First-principles data

1. trirutile Ta$_{2}$ZnO$_{6}$, (100) facet, t$_{film}$ = 4.7 Å: HSE06 hybrid DFT average distance from each atom to its closest neighbor 1.868 angstrom, film thickness measured between the outermost atomic centers 4.434 angstrom, shortest interatomic distance d$_{min}$ 1.831 angstrom
2. Ti3GaC (P4/mbm), (101) surface, 11.8 Å film: r2SCAN meta-GGA vacuum work function 3.38 eV
3. monoclinic VMo$_{3}$S$_{7}$Te (Pm, #6), substitutional Sb on the S site (site 7 of 7), 1 in every 14 substituted: HISS density of states within about 0.4 eV of the Fermi energy 0.193 states/eV per atom
4. fluorite-type PtAl2 (Fm-3m), (311) surface, 3.6 Å film: r2SCAN meta-GGA calculated energy band gap 0.00 eV [lab value: bulk PtAl2 (Fm-3m): band gap = 0 eV (a metal, no gap)]
5. tetragonal AlWTaTi (P4mm, #99): PET-OMAD-S (machine-learned potential) (remark: without LO-TO splitting) highest optical phonon frequency at Γ 310 cm^-1
6. Ta2Cr2O11 (R-3m): r2SCAN+D3(BJ) mean atomic volume 14.2 Å3/atom
7. MoAs (P-6m2), (11-20) surface, 5.0 Å film: HSE06 hybrid DFT density of states within about 0.2 eV of the Fermi energy 0.289 states/eV per atom
8. tetragonal Pd$_{3}$Pt$_{4}$Ru (I4/mmm, #139), neutral Pd antisite on the Ru site, 32-atom supercell, referenced to the pure elements: DFT (PBEsol) E$_{form}$ -0.35 eV
9. tetragonal ordered Hf$_{0.5}$Zr$_{0.5}$Ga (I$\bar{4}$m2, #119): MACE-MPA-0 (machine-learned potential) bulk modulus 105 GPa
10. orthorhombic Sn$_{2}$CuAg$_{5}$ (Fmm2, #42), neutral missing Cu atom, 32-atom supercell, referenced to the pure elements: OFR2 (remark: doubtful: it includes the strain energy of another functional's geometry) E$_{form}$ 0.12 eV
11. monoclinic Al$_{3}$PAs$_{2}$ (C2, #5), neutral missing Al atom (site 3 of 3), 48 atoms per supercell: HSE06 hybrid DFT calculated largest E$_{g}$ near the Fermi energy 1.390 eV, calculated energy separation between the highest filled and lowest empty states 0.000 eV
12. orthorhombic AlCs$_{2}$H$_{3}$F$_{2}$ (Amm2, #38): DFT (PBEsol) (remark: doubtful) hole conductivity effective mass (directional harmonic mean) 2.784 m0
13. monoclinic Rb$_{2}$HOCl (P2$_{1}$/m, #11), (010) facet, t$_{film}$ = 8.8 Å: r2SCAN meta-GGA CBM depth below vacuum 1.05 eV
14. orthorhombic GaPt$_{2}$Sc$_{2}$ (Immm, #71): HISS+SOC calculated energy band gap 0.00 eV
15. tetragonal HfNiAs$_{2}$ (P4/nmm, #129), (100) facet, t$_{film}$ = 5.7 Å: r2SCAN meta-GGA vacuum work function 4.57 eV
16. rhombohedral Ti$_{5}$Sc$_{3}$N$_{8}$ (R$\bar{3}$m, #166): r2SCAN meta-GGA mean atomic volume 10.1 Å3/atom
17. orthorhombic Ni$_{4}$V$_{3}$Si$_{4}$ (Immm, #71), substitutional Ga on the Si site (8-fold site), 1 in every 12 substituted: DFT (PBEsol) ΔE$_{sub}$ 0.96 eV
18. BaO, (10-10) film, about 8 Å thick, with Ca for the outermost Ba: DFT (PBEsol) CBM depth below vacuum 2.07 eV
19. tetragonal GaAu$_{5}$Ca (I$\bar{4}$m2, #119): PET-OMAD-S (machine-learned potential) mean atomic volume 18.5 Å3/atom
20. trigonal Ga$_{2}$NiRh$_{3}$ (P$\bar{3}$m1, #164), (11$\bar{2}$0) facet, t$_{film}$ = 4.2 Å: HSE06 hybrid DFT (remark: doubtful) density of states within about 0.2 eV of the Fermi energy 0.315 states/eV per atom
21. FeCo7Ni2 (P3m1): DFT (PBEsol) density of states within about 0.4 eV of the Fermi energy 1.039 states/eV per atom, spin polarization ratio near the Fermi energy -43.37 %, max. atomic spin moment m$_{s}$ 2.271 μ_B
22. rhombohedral InHf$_{6}$N (R$\bar{3}$, #148), neutral missing N atom, 32-atom supercell, referenced to the pure elements: OFR2 (remark: doubtful: it includes the strain energy of another functional's geometry) E$_{form}$ 4.17 eV
23. tetragonal Zn$_{4}$Pt$_{5}$Sc (P4/mmm, #123), (110) facet, t$_{film}$ = 6.1 Å: r2SCAN+SOC vacuum work function 4.51 eV
24. MgMnF4 (C2/c), (001) surface, 5.5 Å film: HSE06 hybrid DFT CBM depth below vacuum 2.20 eV